Formula, System, Functional, Remark, Result
Ir(MeCp)(chd) adsorbed on Ir(211) precovered with 7.7 CO per nm², "1.82 nm² cell, chd: 1,3-cyclohexadiene", rev-vdW-DF2, "this method missed its lab check on clean surfaces; an adsorbate's ring lies on the surface, and has nearly left its metal", adsorption energy ΔE_ads (exothermic negative) -1.73 eV
iPrOH adsorbed on bare bixbyite In2O3(111), "molecular adsorbate, areal density 0.56 nm⁻²", RPBE-D3//r2SCAN+rVV10, -, adsorbate binding energy Eb (more negative = stronger binding) -1.00 eV
iPrOH adsorbed on bare GaN(10-10), "molecular adsorbate, areal density 1.01 nm⁻²", ωB97M-V//r2SCAN+rVV10, "not checked against measurements; at best metastable, as a reacted form is lower in r2SCAN+rVV10", adsorbate binding energy Eb (more negative = stronger binding) -1.78 eV
CH3 adsorbed on Al-terminated γ-TiAl(110) precovered with 3.7 CH3CH(CH3)O per nm², supercell area of 1.37 nm², rev-vdW-DF2, this method missed its lab check on clean surfaces; the search may have missed a lower arrangement of the layer, adsorption energy ΔE_ads (exothermic negative) -1.93 eV; adsorption energy penalty vs. the clean surface (positive = weaker binding) -0.06 eV
adsorbed CH3N(CH3)CH2C(CH3)O on dmap-precovered (2.4 nm⁻²) Al/Ni-terminated NiAl(110), "1.64 nm² cell, dmap: 1-dimethylamino-2-propoxide", RPBE//rev-vdW-DF2, the same calculation in rev-vdW-DF2 missed its lab check on clean surfaces; the layer has a lower arrangement that the search missed, adsorption energy ΔE_ads (exothermic negative) 0.04 eV
"HCHO on the Ru(0001) surface at a 2,4-dimethylpentadienyl precoverage of 1.3 nm⁻²", "1.59 nm² cell, dmpd: 2,4-dimethylpentadienyl", optB88-vdW//rev-vdW-DF2, the same calculation in rev-vdW-DF2 missed its lab check on clean surfaces, adsorption energy ΔE_ads (exothermic negative) -1.49 eV
Cu(hfac)(cod) adsorbed on Al-terminated θ-CuAl2(001) precovered with 1.6 CH3CH(CH2)CH3 per nm², "1.83 nm² cell, cod: 1,5-cyclooctadiene, hfac: hexafluoroacetylacetonate", r2SCAN+rVV10//rev-vdW-DF2, the same calculation in rev-vdW-DF2 missed its lab check on clean surfaces; the surface itself rearranges; an adsorbed state may be short-lived; it may split as it lands; the layer has a lower arrangement that the search missed, adsorption energy ΔE_ads (exothermic negative) -3.82 eV
Al(CH3)3 adsorbed on Al-terminated Al3Ta(110) with 17.2 × 10¹⁴ atoms/cm² of predeposited Al, supercell area of 1.4 nm², rev-vdW-DF2, this method missed its lab check on clean surfaces, adsorption energy ΔE_ads (exothermic negative) -0.71 eV
"SiCl4 on PtSi(011) (axes b < a < c), Si termination, precovered with 5.1 F per nm²", supercell area of 1.58 nm², RPBE//rev-vdW-DF2, the same calculation in rev-vdW-DF2 missed its lab check on clean surfaces, adsorption energy ΔE_ads (exothermic negative) 0.32 eV; adsorption energy penalty vs. the clean surface (positive = weaker binding) 0.08 eV
"HfCp(NMe2)3 adsorbed on Si(100)-(2×1), with one NH2 and one H on each dimer, and every NH2 on the same side of the row", "coverage 0.85 per nm², intact", rev-vdW-DF2//r2SCAN+rVV10, not checked against measurements, adsorbate binding energy Eb (more negative = stronger binding) -0.67 eV
Mo((CH3)3CN)2Cl2 adsorbed on Mo(110) precovered with 24.0 B per nm², supercell area of 1.75 nm², RPBE//rev-vdW-DF2, the same calculation in rev-vdW-DF2 missed its lab check on clean surfaces; an adsorbed state may be short-lived; the search may have missed a lower arrangement of the layer, adsorption energy ΔE_ads (exothermic negative) 0.05 eV
RhCl3 adsorbed on Al/Rh-terminated RhAl(110) precovered with 4.9 C2H5 per nm², 1.01 nm² cell, RPBE//rev-vdW-DF2, the same calculation in rev-vdW-DF2 missed its lab check on clean surfaces, adsorption energy ΔE_ads (exothermic negative) -0.99 eV
"IrCl(CO)3 on IrSi(011) (axes b < a < c), Si termination, precovered with 7.6 I per nm²", supercell area of 1.57 nm², optB88-vdW//rev-vdW-DF2, the same calculation in rev-vdW-DF2 missed its lab check on clean surfaces, adsorption energy ΔE_ads (exothermic negative) -0.75 eV
N2H4 adsorbed on single-layer WS2 without a substrate, "molecular adsorbate, areal density 0.72 nm⁻²", ωB97M-V//r2SCAN+rVV10, not checked against measurements, adsorbate binding energy Eb (more negative = stronger binding) -0.28 eV
atomic Cl adsorbed on Ni/Si-terminated NiSi(111) precovered with 0.6 iPr-dad per nm², "1.54 nm² cell, iPr-dad: 1,4-diisopropyl-1,4-diazabutadiene", rev-vdW-DF2, this method missed its lab check on clean surfaces, adsorption energy ΔE_ads (exothermic negative) -3.90 eV
W(110) with adsorbed ZnCl2, -, rev-vdW-DF2, "this method missed its lab check; some starts fell apart, so it may be short-lived", "adsorption energy ΔE_ads (exothermic negative) -2.21 eV; E_form (ref. Zn(s), HCl(g), H2(g)) -3.00 eV"
adsorbed MoCl5 on Si-terminated Mo3Si(110) carrying 17.7 pre-adsorbed Mo per nm², supercell area of 1.35 nm², r2SCAN+rVV10//rev-vdW-DF2, the same calculation in rev-vdW-DF2 missed its lab check on clean surfaces; an adsorbed state may be short-lived; it may split as it lands, adsorption energy ΔE_ads (exothermic negative) -8.73 eV
SiH3Cl adsorbed on the Si-terminated (011) surface of MnP-type RhSi (axes b < a < c) with 12.6 Si per nm² adsorbed beforehand, supercell area of 1.58 nm², optB88-vdW//rev-vdW-DF2, the same calculation in rev-vdW-DF2 missed its lab check on clean surfaces; the search may have missed a lower arrangement of the layer, adsorption energy ΔE_ads (exothermic negative) -0.42 eV
Ti(C6H6)2 on Si-terminated C54 TiSi2(111) with 17.6 preadsorbed Ti atoms per nm², supercell area of 1.82 nm², r2SCAN+rVV10//rev-vdW-DF2, the same calculation in rev-vdW-DF2 missed its lab check on clean surfaces; it may split as it lands, adsorption energy ΔE_ads (exothermic negative) -3.49 eV; adsorption energy penalty vs. the clean surface (positive = weaker binding) -2.33 eV
CO2 on a-HfO2 with 6.7 F per nm², "molecular adsorbate, areal density 0.84 nm⁻²", RPBE-D3//r2SCAN+rVV10, "not checked against measurements; one small patch, and a learned potential made the glass; the surface is metastable, as it has a lower form; a bond of the surface opens", adsorbate binding energy Eb (more negative = stronger binding) -0.35 eV
Pt(111) with adsorbed PtF4, -, rev-vdW-DF2, this method missed its lab check, "adsorption energy ΔE_ads (exothermic negative) -2.74 eV; E_form (ref. Pt(s), HF(g), H2(g)) 3.05 eV"
adsorbed AlCl3 on Al-terminated RuAl(100) carrying 13.0 pre-adsorbed F per nm², supercell area of 1.07 nm², optB88-vdW//rev-vdW-DF2, "the same calculation in rev-vdW-DF2 missed its lab check on clean surfaces; the surface itself rearranges; the layer rearranges into a higher form than its reference, and a lower one may exist", adsorption energy ΔE_ads (exothermic negative) -1.62 eV
"acetic acid adsorbed on Ge(111), with one Cl on each top Ge atom", "molecular adsorbate, areal density 0.80 nm⁻²", HSE06-D3//r2SCAN+rVV10, not checked against measurements, adsorbate binding energy Eb (more negative = stronger binding) -0.23 eV
Co(iPr-amd)2 adsorbed on Si-terminated CoSi2(111) precovered with 0.7 iPr-amd per nm², "1.49 nm² cell, iPr-amd: N,N'-diisopropylacetamidinate", RPBE//rev-vdW-DF2, "the same calculation in rev-vdW-DF2 missed its lab check on clean surfaces; may be bound too weakly, as this method favours another spin", adsorption energy ΔE_ads (exothermic negative) 2.89 eV
SiMe4 adsorbed on bare MgO(100), "coverage 0.71 per nm², intact", HSE06-D3//r2SCAN+rVV10, not checked against measurements, adsorbate binding energy Eb (more negative = stronger binding) -0.63 eV
Ti(OiPr)4 adsorbed on bare rutile TiO2(110), "coverage 0.65 per nm², intact", r2SCAN+rVV10, "not checked against measurements; depends on the slab's thickness; at best metastable, as a reacted form is lower in r2SCAN+rVV10", adsorbate binding energy Eb (more negative = stronger binding) -2.67 eV